When the (110) surface of tetragonal Ag7 Cu3 (P4/mmm, no. 123) (film 8.1 angstroms in thickness) is calculated with HSE06, the work function φ is 4.1 eV. We ran LDA on monoclinic Al6 Co1 Rh2 Ru3 (C2/m, no. 12) (remark: doubtful: the average over energy may be far from the value at the Fermi level itself, and can even change the other way) and found that its density of states within about 0.4 eV of the Fermi energy is 0.503 states/eV per atom. When Ca7ZnRu2O12 (R32) is calculated with PBEsol (remark: doubtful), the density of states within about 0.4 eV of the Fermi energy is 0.310 states/eV per atom. We ran r2SCAN+rVV10+SOC on monoclinic Mo2 Re2 S5 Se1 Te2 (Pm, no. 6) (remark: doubtful: it includes the strain energy of another functional's geometry) and found that its energy relative to the composition-weighted average of Mo2Re2S5Te3 and Mo2Re2S5Se3 in their Pm forms is -6.490 meV/atom. We ran PBEsol on the (010) surface of orthorhombic As3 Cu1 Ge2 (Imm2, no. 44) (film 17.7 angstroms in thickness) and found that its work function φ is 4.7 eV. We ran PET-MAD-S 1.6 (machine-learned potential) on cubic F6 Fr3 Ir1 (Fm-3m, no. 225) and found that its min. optical phonon freq. at Γ (imag. as negative) is -50.62 cm-1. We ran HSE06 on the (001) surface of monoclinic Cu2 Hf1 S2 Se1 (C2/m, no. 12) (film 6.6 angstroms in thickness) and found that its theoretical band gap Eg is 1.5 eV. We ran AM05 on CrRh3 (Pm-3m) and found that its net spin moment is 0.3 Bohr magnetons per atom. When a Br atom occupying a S lattice site (site 3 of 3) in hexagonal Ga2S3 (1 out of 18) is calculated with r2SCAN, the unit-cell edge length a is 6.521 Å, the unit-cell parameter c is 18.19 Å, the mean distance between the dopant and its 2 nearest neighbours is 2.511 Å and the volume change per atom is 2.182 %. We ran HSE06 on a Fe atom occupying a Co lattice site (site 2 of 4) in trigonal Co8 In1 Zr3 (P3m1, no. 156) (1 out of 24) (remark: doubtful: it includes the strain energy of another functional's geometry) and found that its substitutional energy is 0.2 eV. When the (110) surface of monoclinic Br4 Hg1 Pb2 (C2/m, no. 12) (film 12.7 angstroms in thickness) is calculated with optPBE-vdW (remark: doubtful: it includes the strain energy of another functional's geometry), the surface energy γ is 0.2 J m⁻². When Sr2PdO4 (Pbam) is calculated with PBEsol, the bulk modulus B0 is 103 GPa. We ran PBEsol on the (001) surface of tetragonal Fe4 Zn3 (I4/mmm, no. 139) (film 10.0 angstroms in thickness) and found that its net spin moment is 1.0 Bohr magnetons per atom. We ran r2SCAN+D3(BJ) on a 2D slab of monoclinic As1 I1 Te1 (P21/m, no. 11) (3L) and found that its electron affinity is 4.4 eV. When the (100) surface of tetragonal Co1 Ni2 Zn1 (I4/mmm, no. 139) (film 3.5 angstroms in thickness) is calculated with LDA, the density of states within about 0.2 eV of the Fermi energy is 1.589 states/eV per atom, the DOS spin polarization near EF is -71.39 % and the largest local spin magnetic moment μ_spin is 1.677 μ_B. When a neutral Ge interstitial in tetragonal Ca2 Cu4 Ge3 Pd1 (P-4m2, no. 115) (supercell of 30 atoms) is calculated with r2SCAN+SOC, the density of states within about 0.4 eV of the Fermi energy is 0.361 states/eV per atom.